the gas-phase reaction Al(N(CH3)2)F2 → AlF2 + N(CH3)2 / a collision-limit estimate on PBE0-D3(BJ) with Lindemann falloff (remark: not checked against measurements) / log10 of the upper-bound first-order rate constant (s⁻¹) at 300 °C under 100 Pa of N₂: -14.0